Formula; Space group; experiment; Theory; Result
LiTiMoO₄; Cmcm, orthorhombic; -; HSE06; calculated E_g 2.94 eV
SrNiSn; C2/m, monoclinic; -; r²SCAN; "Ni 3d electron count per atom (filled states) 9.0; centroid of the occupied Ni 3d PDOS (E_F = 0) -1.74 eV; Sn 5s electron count per atom (filled states) 1.6; centroid of the occupied Sn 5s PDOS (E_F = 0) -7.56 eV; Sn 5p electron count per atom (filled states) 3.5; centroid of the occupied Sn 5p PDOS (E_F = 0) -2.43 eV"
RaLa3Ni2O8; Amm2; -; r2SCAN+U shifted to the HSE06 gap; "refractive index along the a axis at 589 nm 1.47; refractive index n_b at 589 nm 1.39; index of refraction along c at a wavelength of 589 nm 2.37"
NiPt; P4/nmm, tetragonal; Pt0.5Ni0.5 (alloy, disordered fcc, Fm-3m): band gap = 0 eV (a metal, no gap); r²SCAN; calculated E_g 0.00 eV